Calculated properties

| compound | space group | functional | remark | long-wavelength transverse optical (TO) phonon frequency [cm⁻¹] | expt. |
|---|---|---|---|---|---|
| Ag2WO4 | Pnn2 | r²SCANh | the highest polar mode's | 912 | - |
| B2 CsCl | - | rVV10 | - | 105 | zone-centre TO phonon = 100.9 cm⁻¹ |
| PbF2 | Fm-3m | r²SCAN | - | 105 | zone-centre TO phonon = 103 cm⁻¹ (fluorite, F1u mode, infrared) |
| chalcostibite CuSbS2 | - | RPBE | the highest polar mode's | 311 | - |
| cubic BaF2 | Fm-3m | rVV10 | - | 189 | zone-centre TO phonon = 189 cm⁻¹ (fluorite, 298 K) |
| rock-salt YbS | Fm-3m | PBE | - | 215 | zone-centre TO phonon = 199 cm⁻¹ (IR) |
| rock-salt EuTe | Fm-3m | PBE | - | 109 | zone-centre TO phonon = 102.3 cm⁻¹ (IR measurements) |
| wurtzite GaN | - | HSE06+D3 | the highest polar mode's | 577 | zone-centre TO phonon = 66.1 meV (wurtzite, A1 (TO parallel)) |